Simulation summary

1. scandium trialuminide (Al₃Sc) (space group Pm3̄m, No. 221), L1_2 structure, at 8 GPa hydrostatic pressure, uniaxial tension along [100], other stresses relaxed, stress and strain measured from the pressurized state: r2SCAN meta-GGA volume change at 1% tensile strain 0.6 %, volume change at 2.5% tensile strain 1.6 %, volume change at 5% tensile strain 3.2 %, volume change at 7.5% tensile strain 4.9 %, volume change at 10% tensile strain 6.5 %, volume change at 12.5% tensile strain 8.1 %
2. bare rutile SnO2(110), ordered monolayer of the carboxylic acid C13H23F3O2 (R-COOH → RCOO* + H*, R = 12,12,12-trifluorododecyl, H* on a surface anion), 2.33 molecules per nm², 1 per cell: optB88-vdW on rev-vdW-DF2 geometries (remark: not checked against measurements; sensitive to the slab's thickness) reaction energy per molecule relative to the uncoated surface and gas-phase molecules (negative = favorable) -3.94 eV
3. zinc-blende ZnSe (space group F4̄3m, No. 216), aluminum at the zinc position, defects of charge +1 at 1 × 10²⁰ cm⁻³, no scattering by free electrons or holes: r2SCAN + T-matrix and Boltzmann transport (remark: this method missed its lab check on dopants that give free carriers) LTC at 300 K with the defect modelled solely by its mass difference ΔM 17.0 W/m·K
4. a-InGaZnO (In:Ga:Zn = 1:1:4), O atom (neighbours Ga at 1.88 Å (which has 4 O), Zn at 1.95 Å (4 O), In at 2.16 Å (6 O)), pristine, quenched model 6, 1 eV broadening, energies calibrated against the measured ZnO peak: r2SCAN with a full core hole (remark: not checked against measurements; a learned potential made the glass) absolute height of the 1st of 2 peaks in the oxygen K-edge absorption spectrum 1.10 Mb, absolute height of the 2nd of 2 peaks in the oxygen K-edge absorption spectrum 0.71 Mb
5. tantalum trialuminide (TaAl₃) (space group I4/mmm, No. 139), D0_22, constant P = 8 GPa, tension ∥ [001], other stress components relaxed, stress and strain relative to the hydrostatically compressed cell: RPBE (remark: past the first instability in r2SCAN) Cauchy stress at 17.5% tensile strain 33.3 GPa, Cauchy stress at 20% tensile strain 35.0 GPa, Cauchy stress at 22.5% tensile strain 36.1 GPa, Cauchy stress at 25% tensile strain 36.7 GPa, Cauchy stress at 27.5% tensile strain 36.8 GPa, Cauchy stress at 30% tensile strain 36.6 GPa
6. Si(100)-(2×1), with one NH2 and one H on each dimer, and every NH2 on the same side of the row, band of the umbrella of CH3 bonded to Si (3 modes per cell) at the reacting site after the step N-H* + SiMe3(NMe2) → N-SiMe3* + HNMe2, 1.2 nm² cell: DFT (PBEsol) (remark: not checked against measurements; the product may have lower forms) absolute IR intensity A per cell (E-field perpendicular to the surface) 1.6 km/mol
7. uncoated AlN(101̄0) substrate, ordered monolayer of the carboxylic acid C3H6O2 (R-COOH → RCOO* + H*, R = ethyl, H* on a surface anion), 3.24 molecules per square nanometre, with 1 in the computational cell: r2SCAN+rVV10 on rev-vdW-DF2 geometries (remark: not checked against measurements) reaction energy per molecule relative to the uncoated surface and gas-phase molecules (negative = favorable) -4.94 eV
8. normal spinel magnesium aluminium oxide, lithium interstitial: r2SCAN with HSE06 band edges (remark: a lower state may be missing) upper limit of the stable charge-state range 1 e, lower limit of the stable charge states 0.00 e
9. Pd solute at the Σ5(310)[001] STGB in bcc Mo, A = 0.78 nm² per solute: DFT (PBEsol) (remark: only its sign in r2SCAN was checked against measurements) effect of solute on work of separation, per solute atom, Rice-Wang (positive = cohesion-enhancing, negative = embrittling), ground-state solute site on either fracture surface -1.08 eV
10. gaseous B2(OH)4, name: tetrahydroxydiboron: binary-encounter-Bethe (BEB) theory on G0W0 levels//ωB97X-D3(BJ) (remark: not checked against measurements) total electron-impact ionization cross section at 12 eV 0.0645 Å², total electron-impact ionization cross section at 15 eV 0.764 Å², total electron-impact ionization cross section at 20 eV 2.83 Å², total electron-impact ionization cross section at 30 eV 6.35 Å², total electron-impact ionization cross section at 50 eV 9.78 Å², total electron-impact ionization cross section at 70 eV 10.9 Å²
11. Ru(CH₂CHCH₂)₂(cod)(g) + Al(CH₃)₃(g) → Ru(CH₂CHCH₂)(CH₃)(cod)(g) + Al(CH₂CHCH₂)(CH₃)₂(g), cod: 1,5-cyclooctadiene: r2SCAN-D4//ωB97X-D3(BJ) (remark: not checked against measurements; part of the path wasn't followed, so the barrier may be higher) ΔHTS (298 K, singlet, step 1 of 2, vs. separated reactants) 104.5 kJ/mol
12. a Ga vacancy near the interface of HfO2 on GaN(0001), 6.1 Å into the GaN from interface 1, the Ga face, (0001), of GaN against HfO2, at a site bonded to 4 N: r2SCAN meta-GGA (remark: one site in one model; not converged with the cell's size; an unsure charge correction; the same calculation in HSE06 missed its lab check) (-1/-2) charge transition level above the VBM of GaN 1.13 eV, (-2/-3) charge transition level above the VBM of GaN 1.17 eV